{"formula": "clean molybdenum (110) versus OH-terminated amorphous SiO₂ (4.1 OH/nm²)", "case": "initial uptake of tricarbonyl(trimethylenemethane)ruthenium after the inhibitor (dimethylamino)trimethylsilane (100 Pa; a full layer wherever it stays), precursor at 10 Pa", "xc": "transition-state theory on optB88-vdW//r²SCAN+rVV10 (no better than guessing on published processes)", "remark": "r2SCAN+rVV10 missed its lab check on sticking probabilities; first steps on ideal surfaces, not a film's selectivity; one patch of a glass that a learned potential made; the limits are for a further step that takes 1 s or no time; the reference surface relaxed to a lower form; the slab has a lower form; this approach missed its lab check on selectivity; uptake on Mo(110) is rough; uptake on SiO2 is rough", "lower bound on the base-10 logarithm of the uptake rate on Mo(110) relative to SiO₂ at 150 °C": 23.6, "lower bound on the base-10 logarithm of the uptake rate on Mo(110) relative to SiO₂ at 250 °C": 19.0, "upper bound on log10 of the uptake-rate ratio, Mo(110) to SiO₂, at 150 °C": 28.1, "upper bound on log10 of the uptake-rate ratio, Mo(110) to SiO₂, at 250 °C": 23.7}